- the reaction NiCp(NO)(g) + 2/3 Si3H8(g) → NiSi2(s) + 1/3 CpH(g) + 2/3 C2H2(g) + HCN(g) + CO(g) + 3 H2(g): RPBE//rev-vdW-DF2 (remark: this method missed its lab check, putting depositions too far uphill) ΔE_rxn (electronic) 0.42 eV, ΔrG at 200 °C, pi = 1 bar for every gas -2.59 eV, ΔrG at 300 °C, pi = 1 bar for every gas -3.14 eV, ΔrG at 400 °C, pi = 1 bar for every gas -3.70 eV
- W(110) (clean surface), surface W atom (bonded to 10 W, and to Si and C of the adsorbate; 0.1 Å above the adsorbate-free surface's top heavy atom) beside the adsorbed product of the step SiMe3* → SiMe2* + Me* (earlier: SiMe3(NMe2) dissociates at its bond to NMe2), coverage = 0.88/nm2: RPBE ΔSCF on r2SCAN+rVV10 geometries (remark: its lab check passed, but had no case like this; the product may have lower forms) BE(W 4f7/2) relative to the Fermi edge with single-line experimental calibration 31.26 eV, W 4f7/2 core-level shift with respect to the substrate line -0.14 eV
- Ca2MgPt2 (Immm), relaxed using the r2SCAN functional, a the shortest axis and c the longest: LAK + Boltzmann transport with a constant mean free path (remark: the same calculation in r2SCAN missed its lab check; a component's sign depends on the scattering that is assumed) ordinary RH (B ∥ a, B → 0, 295 K) -0.207 ×10⁻¹⁰ m³/C, ordinary Hall effect (OHE) coefficient in a weak b-axis magnetic field at 295 K (negative for electrons) -1.58 ×10⁻¹⁰ m³/C, low-field ordinary Hall coeff. (295 K, B ∥ c, n-type negative) -0.626 ×10⁻¹⁰ m³/C, orientationally averaged weak-field ordinary Hall coefficient at 295 K -0.806 ×10⁻¹⁰ m³/C
- monoclinic HfO2 (P21/c), complex of titanium on the hafnium site and an oxygen-site vacancy, charge +1, spin 1/2, on the O site with 3 Hf at a mean 2.08 Å, about C1 symmetry, nucleus: Ti with 6 O at 1.96 to 2.28 Å, part of the defect and with the most spin: DD-PBE0 on HSE06 geometries (remark: not checked against measurements) e²qQ/h of ⁴⁷Ti -40.8 MHz
- gas-phase EI fragmentation ClO3F + e⁻ → [ClO3]⁺ + F + 2e⁻: B2GP-PLYP-D3(BJ)//ωB97X-D3(BJ) (remark: not checked against measurements) thermochemical onset at 0 K 13.52 eV
- complexation equilibrium [Zn(H2O)6]²⁺ + SO3²⁻ ⇌ [Zn(SO3)(H2O)5] + H2O in water, ligand, in any protonation state: sulfite: r2SCAN-D4/SMD//B3LYP-D4 with 12 explicit outer waters (remark: the same calculation in ωB97M-V/SMD missed its lab check; the method's mean absolute error on like measurements is 1.9 log units) log10 of the complex formation constant at 25 °C 6.0
- reaction [MoO2(PO4)(OH)(H2O)]²⁻ + H3PO4 ⇌ [MoO2(HPO4)(H2PO4)(OH)(H2O)]²⁻ in aqueous solution, ligand, in any protonation state: phosphate: ωB97M-V/SMD//B3LYP-D4 with 12 explicit outer waters plus a DLPNO-CCSD(T) correction found without them (remark: not checked against measurements, and ωB97M-V/SMD's mean absolute error on binding constants is 1.8 log units) common logarithm of the reaction equilibrium constant at 25 °C 5.3
- O2 on acac-precovered Ir(111) (3.1 acac/nm²), 1.61 nm² cell, acac: acetylacetonate: optB88-vdW//rev-vdW-DF2 (remark: the same calculation in rev-vdW-DF2 missed its lab check on clean surfaces; the layer rearranges into a lower form than its reference; an adsorbed state may be short-lived; the layer has a lower arrangement that the search missed; the search may have missed a lower arrangement of the layer) adsorbate binding energy (negative = attractive) -1.49 eV